According to DFT-r2SCAN, orthorhombic GaAg5Y6 [No. 65] has a states at the Fermi level of 0.56 per eV per atom.

According to DFT-r2SCAN, tetragonal AgTi2Hf [No. 123] has a states at the Fermi level of 0.73 per eV per atom.

According to DFT-r2SCAN, orthorhombic SnIn2Pt2IrY3 [No. 38] has a states at the Fermi level of 0.69 per eV per atom.

At the DFT-r2SCAN level, tetragonal Rh2MgGe [No. 123] shows a states at the Fermi level of 0.41 per eV per atom.